HfSn2S2Se4, isolated sheet
functional: DFT-PBEsol
E_vac − E_CBM: 5.57 eV

InAl3Sb4 [Cm], (010) surface, 6.6 Å film
functional: DFT (LDA)
E_vac − E_CBM: 4.78 eV

Zn3S2Se [Cmc21], (110) surface, 7.6 Å film
functional: DFT-HSE06
E_vac − E_CBM: 3.19 eV

In5GaP6 [C2], (100) surface, 6.2 Å film
functional: DFT (LDA)
E_vac − E_CBM: 4.62 eV

MnPdO4, isolated sheet
functional: DFT-PBEsol
E_vac − E_CBM: 6.75 eV

La2S3 [C2/m], (010) surface, 18.9 Å film
functional: HISS
E_vac − E_CBM: 2.47 eV

CaO4Cl2 [Ccce], isolated sheet, 2 layers
functional: HISS
E_vac − E_CBM: 0.64 eV

ordered GeS0.5Te0.5 [P21/m], (1 1 0) surface plane, 13.1 Å film
functional: HSEsol+SOC
E_vac − E_CBM: 4.04 eV

scheelite CaWO4, (1 0 1) surface plane, 14.2 Å film
functional: HLE17
E_vac − E_CBM: 3.67 eV

Sr2PtH6 [Cmce], (110) surface, 5.1 Å film
functional: TASK
E_vac − E_CBM: 0.76 eV

ZrS2 [P21/m], (100) surface, 4.8 Å film
functional: EV93
E_vac − E_CBM: 4.44 eV

Rb2NaRhCl6 [P-3m1], (10-10) surface plane, 12.0 Å film
functional: DFT-HSE06
E_vac − E_CBM: 2.86 eV

Cd3SeTe2 [Cc], (010) surface, 13.5 Å film
functional: DFT-HSE06
E_vac − E_CBM: 3.96 eV

Cd3Hg2S2Te3 [Cm], (010) surface, 4.4 Å film
functional: DFT-PBEsol
E_vac − E_CBM: 3.77 eV

BaTiO3 [C2/m], (0 0 1) surface plane, 6.0 Å film
functional: DFT-PBEsol
E_vac − E_CBM: 2.05 eV
lab value: BaTiO3 (phase not stated): electron affinity 3.82 eV (conduction band minimum relative to vacuum)

Sr2V2O7, (110) film, about 12 Å thick (on the ordered crystal's own axes)
functional: DFT-PBEsol
E_vac − E_CBM: 2.77 eV

Mg2Pb2Se3Te [P1], (010) surface, 8.3 Å film
functional: MS1
E_vac − E_CBM: 3.34 eV

HgZnTe2 [I-42d], (110) surface, 11.1 Å film
functional: DFT-r2SCAN
E_vac − E_CBM: 3.94 eV

LiCaBi [Pnma], (1 0 0) surface plane, 11.5 Å film
functional: DFT-PBEsol
E_vac − E_CBM: 2.96 eV

W2Mo3S2Se8, sheet
functional: DFT-r2SCAN
E_vac − E_CBM: 3.99 eV

Al2Se5 [C2/m], sheet, 1 layer
functional: DFT-r2SCAN
E_vac − E_CBM: 3.82 eV

Cs2ThI6, (111) film, about 14 Å thick (on the ordered crystal's own axes)
functional: DFT-HSE06
E_vac − E_CBM: 2.46 eV

SrCaSn [F-43m], (110) surface, 16.3 Å film
functional: TASK
E_vac − E_CBM: 1.96 eV

Sc4GeO8 [C2/m], (1 0 0) surface plane, 5.0 Å film
functional: DFT-HSE06
E_vac − E_CBM: 2.91 eV